Computed values

With DFT (r2SCAN), we obtain for the defect pair of chlorine and off-center fluorine, each replacing one molybdenum atom, in molybdenum (Mo) (Im-3m, No. 229) (108-site supercell, 3.09 Å apart, on lattice sites 4.46 Å apart, sharing 3 host neighbours, F beside 5 Mo) a shortest F-Mo distance of 2.17 Å and a displacement of F off the lattice site of 1.10 Å.